1. MgS (P63mc, #186), neutral vacancy on the Mg sublattice (site 2 of 4), 48-atom cell, Mg-rich: DFT-PBEsol energy of formation 6.24 eV
2. GaAlP2 (P-4m2, #115), neutral Ga-on-P antisite, 32-atom cell, from the pure elements: DFT (LDA) (remark: doubtful: it includes the strain energy of another functional's geometry) energy of formation 3.03 eV
3. Zr2TiN3 (P2/m), neutral Ti vacancy, 24-atom cell, from the pure elements: DFT-r2SCAN energy of formation 2.45 eV
4. Sn2CuAuNi4 (R-3m, #166), neutral vacancy on the Au sublattice, 32-atom cell, from the pure elements: DFT-PBEsol energy of formation 1.05 eV
5. zinc-blende InSb, neutral vacancy on the Sb sublattice, 32-atom cell, In-rich: DFT-PBE energy of formation 1.99 eV
6. Si2CGe (R3m, #160), neutral vacancy on the C sublattice (site 1 of 2), 32-atom cell, from the pure elements: DFT-r2SCAN energy of formation 1.13 eV
7. Sn2Ge3Si3 (P3m1, #156), neutral Si-on-Ge antisite (next to 4 Sn), 32-atom cell, from the pure elements: DFT-PBEsol energy of formation 0.14 eV
8. Ga3AlAs4 (I222), neutral Al-on-As antisite, under +0.5% of biaxial strain in the (100) plane, 32-atom cell, from the pure elements: PET-OMAD-S (machine-learned potential) energy of formation 2.54 eV
9. ZnSiN2 (R3m), neutral Si vacancy, 28-atom cell, from the pure elements: MACE-MPA-0 (machine-learned potential) (remark: doubtful: it includes the strain energy of another functional's geometry) energy of formation 5.24 eV
10. GaAl4P5 (Cm), neutral Al vacancy (site 3 of 4), 30-atom cell, from the pure elements: DFT-PBE (remark: doubtful) energy of formation 5.07 eV
11. ScGaN2 (Pmmn), neutral Ga vacancy, 32-atom cell, from the pure elements: MACE-MPA-0 (machine-learned potential) energy of formation 3.12 eV
12. ZrHfCN (R3m, #160), neutral interstitial H, 28-atom cell, from the pure elements: DFT-PBE (remark: doubtful: it includes the strain energy of another functional's geometry) energy of formation 1.43 eV